We ran LDA on tetragonal Ti2PbEuO6 (I-42m) and found that its density is 7.977 g/cm³, its mean distance to the nearest neighbour is 2.061 Å, its lattice constant a is 5.419 Å, its lattice constant c is 7.809 Å and its mean distance from the Pb site to its 12 nearest neighbours is 2.735 Å.
We ran PBE on rhombohedral Al4Ni3Pt (R3) (remark: doubtful) and found that its density of states within about 0.2 eV of the Fermi level is 0.257 states/eV per atom.